ZnInAsS (R3m, #160) / r2SCAN+rVV10 / formation energy -0.55 eV/atom
NaDy$_{3}$S$_{4}$ (Pm$\bar{3}$m, #221) / r²SCAN / formation energy -2.22 eV/atom